Relaxed structures from a DFT study of Zn at the Σ19 (331)[1-10] symmetric tilt grain boundary in fcc Cu

They can include metastable forms and reference structures, such as a clean host or a free molecule. Learned potentials proposed many of the starting structures, and made any amorphous part.

A slab (Cu224Zn), relaxed in r2SCAN with the first 40 atoms held:
225
Lattice="10.1135 0 0 5.0567 11.0209 0 0 0 35.09" pbc="T T F"
Cu 2.552 3.727 16.193
Cu 5.08 3.727 16.193
Cu 7.609 3.727 16.193
Cu 10.136 3.727 16.193
Cu 6.344 9.017 16.222
Cu 8.873 9.017 16.222
Cu 11.401 9.017 16.222
Cu 13.929 9.017 16.222
Cu 5.08 7.002 16.866
Cu 7.609 7.002 16.866
Cu 10.136 7.002 16.866
Cu 12.665 7.002 16.866
Cu 1.288 1.802 16.977
Cu 3.816 1.802 16.977
Cu 6.344 1.802 16.977
Cu 8.873 1.802 16.977
Cu 3.816 5.092 17.889
Cu 6.344 5.092 17.889
Cu 8.873 5.092 17.889
Cu 11.401 5.092 17.889
Cu 6.344 10.6 18.014
Cu 8.873 10.6 18.014
Cu 11.401 10.6 18.014
Cu 13.929 10.6 18.014
Cu 3.816 7.354 18.901
Cu 6.344 7.354 18.901
Cu 8.873 7.354 18.901
Cu 11.401 7.354 18.901
Cu 2.552 1.525 19.023
Cu 5.08 1.525 19.023
Cu 7.609 1.525 19.023
Cu 10.136 1.525 19.023
Cu 3.816 3.534 19.698
Cu 6.344 3.534 19.698
Cu 8.873 3.534 19.698
Cu 11.401 3.534 19.698
Cu 5.08 9.261 19.727
Cu 7.609 9.261 19.727
Cu 10.136 9.261 19.727
Cu 12.665 9.261 19.727
Zn 10.142 2.426 5.654
Cu 1.286 0.402 6.426
Cu 8.886 0.401 6.425
Cu 3.819 0.398 6.458
Cu 6.353 0.398 6.458
Cu 5.087 5.944 6.469
Cu 7.607 5.946 6.462
Cu 10.143 5.928 6.453
Cu 12.679 5.946 6.463
Cu 8.869 3.932 7.145
Cu 11.418 3.931 7.145
Cu 3.826 3.92 7.162
Cu 6.347 3.92 7.162
Cu 5.086 9.414 7.177
Cu 7.612 9.42 7.172
Cu 10.143 9.414 7.168
Cu 12.673 9.42 7.173
Cu 2.564 1.91 7.942
Cu 5.085 1.912 7.936
Cu 7.606 1.91 7.942
Cu 10.142 1.887 8.03
Cu 3.819 7.437 7.967
Cu 6.351 7.437 7.967
Cu 8.881 7.43 7.959
Cu 11.402 7.43 7.959
Cu 2.554 5.369 8.822
Cu 5.084 5.37 8.824
Cu 7.614 5.369 8.821
Cu 10.141 5.369 8.831
Cu 6.353 10.868 8.832
Cu 8.877 10.879 8.828
Cu 11.405 10.879 8.828
Cu 13.928 10.869 8.832
Cu 3.82 3.31 9.61
Cu 6.347 3.31 9.61
Cu 8.873 3.318 9.616
Cu 11.407 3.318 9.616
Cu 5.083 8.85 9.645
Cu 7.615 8.848 9.642
Cu 12.666 8.848 9.643
Cu 10.141 8.851 9.639
Cu 5.083 1.294 10.449
Cu 3.819 6.822 10.445
Cu 6.348 6.822 10.445
Cu 8.876 6.823 10.444
Cu 11.406 6.823 10.444
Cu 2.555 1.292 10.454
Cu 7.612 1.292 10.455
Cu 10.14 1.286 10.469
Cu 2.555 4.757 11.241
Cu 5.083 4.756 11.24
Cu 7.612 4.757 11.241
Cu 10.14 4.759 11.248
Cu 6.349 10.305 11.306
Cu 8.876 10.309 11.299
Cu 11.405 10.309 11.298
Cu 13.932 10.305 11.306
Cu 1.29 2.72 12.085
Cu 3.819 2.719 12.082
Cu 6.347 2.719 12.082
Cu 8.876 2.72 12.084
Cu 5.082 8.29 12.099
Cu 7.612 8.291 12.1
Cu 10.14 8.292 12.097
Cu 12.668 8.291 12.099
Cu 3.818 6.217 12.858
Cu 6.347 6.218 12.858
Cu 8.875 6.219 12.858
Cu 11.403 6.219 12.859
Cu 2.555 0.715 12.974
Cu 5.084 0.716 12.968
Cu 7.611 0.715 12.973
Cu 10.14 0.713 12.976
Cu 2.556 4.169 13.686
Cu 5.084 4.17 13.686
Cu 7.612 4.169 13.687
Cu 10.14 4.169 13.69
Cu 6.347 9.751 13.808
Cu 8.876 9.752 13.804
Cu 11.405 9.753 13.805
Cu 13.933 9.751 13.809
Cu 5.085 7.678 14.486
Cu 7.613 7.679 14.487
Cu 10.141 7.68 14.486
Cu 12.67 7.68 14.487
Cu 1.292 2.159 14.573
Cu 3.821 2.158 14.573
Cu 6.349 2.158 14.573
Cu 8.877 2.159 14.574
Cu 3.819 5.635 15.271
Cu 6.347 5.634 15.271
Cu 8.876 5.635 15.27
Cu 11.404 5.635 15.271
Cu 2.554 0.102 15.595
Cu 5.082 0.102 15.589
Cu 7.609 0.102 15.595
Cu 10.139 0.102 15.596
Cu 5.08 5.649 20.299
Cu 7.608 5.649 20.299
Cu 10.137 5.648 20.299
Cu 12.665 5.648 20.299
Cu 1.288 0.157 20.626
Cu 3.817 0.157 20.625
Cu 6.345 0.157 20.625
Cu 8.873 0.157 20.626
Cu 3.814 7.694 21.32
Cu 6.342 7.694 21.319
Cu 8.87 7.694 21.32
Cu 11.399 7.694 21.32
Cu 2.55 2.191 21.417
Cu 5.079 2.191 21.416
Cu 7.607 2.191 21.417
Cu 10.136 2.191 21.417
Cu 3.813 4.269 22.096
Cu 6.342 4.269 22.096
Cu 8.87 4.269 22.095
Cu 11.399 4.269 22.095
Cu 5.078 9.709 22.217
Cu 7.606 9.709 22.217
Cu 10.135 9.709 22.218
Cu 12.663 9.709 22.217
Cu 5.078 6.257 22.921
Cu 7.606 6.257 22.922
Cu 10.134 6.257 22.921
Cu 12.663 6.257 22.921
Cu 1.286 0.733 23.044
Cu 3.815 0.732 23.043
Cu 6.342 0.732 23.043
Cu 8.871 0.733 23.044
Cu 2.551 2.803 23.805
Cu 5.08 2.803 23.805
Cu 7.608 2.803 23.805
Cu 10.136 2.803 23.805
Cu 3.815 8.259 23.817
Cu 6.343 8.259 23.816
Cu 8.871 8.258 23.817
Cu 11.4 8.258 23.817
Cu 3.814 4.83 24.589
Cu 6.343 4.83 24.589
Cu 8.871 4.83 24.589
Cu 11.399 4.83 24.589
Cu 5.079 10.3 24.667
Cu 7.607 10.3 24.667
Cu 10.135 10.3 24.668
Cu 12.663 10.3 24.667
Cu 5.079 6.823 25.438
Cu 7.607 6.823 25.439
Cu 10.136 6.823 25.439
Cu 12.664 6.822 25.439
Cu 1.287 1.327 25.461
Cu 3.816 1.327 25.46
Cu 6.343 1.327 25.46
Cu 8.872 1.327 25.461
Cu 2.55 3.383 26.231
Cu 5.079 3.383 26.23
Cu 7.607 3.383 26.231
Cu 10.135 3.383 26.231
Cu 6.343 8.855 26.266
Cu 8.871 8.855 26.267
Cu 11.4 8.855 26.267
Cu 13.928 8.855 26.266
Cu 3.815 5.426 27.108
Cu 6.343 5.426 27.108
Cu 8.871 5.426 27.108
Cu 11.4 5.426 27.108
Cu 5.08 10.936 27.145
Cu 7.608 10.936 27.145
Cu 10.136 10.936 27.145
Cu 12.665 10.936 27.145
Cu 1.287 1.921 27.9
Cu 3.815 1.922 27.899
Cu 6.343 1.922 27.899
Cu 8.872 1.921 27.9
Cu 5.079 7.401 27.916
Cu 7.608 7.401 27.917
Cu 10.136 7.401 27.916
Cu 12.665 7.401 27.917
Cu 2.551 3.932 28.599
Cu 5.08 3.932 28.599
Cu 7.608 3.932 28.599
Cu 10.136 3.932 28.599
Cu 6.345 9.417 28.619
Cu 8.874 9.417 28.619
Cu 11.402 9.417 28.619
Cu 13.93 9.417 28.619
